r²SCAN predicts that rock-salt YS (Fm-3m) has an electronic density of states near the Fermi level (within about 0.2 eV) of 0.438 states/eV per atom and a mean magnitude of the group velocity on the Fermi surface of 9.033 10⁵ m/s.
GGA-PBE predicts that the palladium monoselenide(11-20) surface (P6_3/mmc) (t_film = 5.7 Å) has an electronic density of states near the Fermi level (within about 0.2 eV) of 0.523 states/eV per atom.
r²SCAN gives a (010)-oriented film of ordered ThSi0.5Ge0.5 (around 12 Å in thickness, indices relative to the ordered structure's axes, outermost Th exchanged for Zr) an electronic density of states near the Fermi level (within about 0.2 eV) of 0.920 states/eV per atom.
GGA-PBE predicts that the Al4TiLa(11-20) surface (P6/mmm) (t_film = 8.9 Å) has an electronic density of states near the Fermi level (within about 0.2 eV) of 0.632 states/eV per atom.
GGA-PBEsol predicts that a (001)-oriented film of Co3Fe (thickness ≈ 8 Å, indexed as {111} in the underlying cubic cell, Cu substituted for the outermost Fe) has an electronic density of states near the Fermi level (within about 0.2 eV) of 1.129 states/eV per atom, a spin polarization P close to the Fermi level of -70.42 % and a largest on-site spin moment of 1.668 Bohr magnetons.
LDA predicts that NbZr3C4 (R-3m) has an electronic density of states near the Fermi level (within about 0.2 eV) of 0.275 states/eV per atom.
GGA-PBEsol gives TaNbC2 (P-6m2) an electronic density of states near the Fermi level (within about 0.2 eV) of 0.808 states/eV per atom, a mean magnitude of the group velocity on the Fermi surface of 3.426 10⁵ m/s, a Voigt–Reuss–Hill shear modulus of 125.6 GPa, a VRH Young's modulus of 330.5 GPa, an elastic modulus C11 of 503.6 GPa and an elastic modulus C12 of 188.1 GPa.
GGA-PBE predicts that PdCoSi2 (P2_1/m) has an electronic density of states near the Fermi level (within about 0.2 eV) of 0.329 states/eV per atom.